Simulation summary

[DFT-r2SCAN] Mg2C [Fm-3m], (110) surface plane, 3.8 Å film: surface energy per unit area = 1.3 J/m²
[DFT-r2SCAN] Ni2Al5 [C2/c], (001) surface plane, 6.6 Å film (remark: doubtful: it includes the strain energy of another functional's geometry): surface energy per unit area = 1.6 J/m²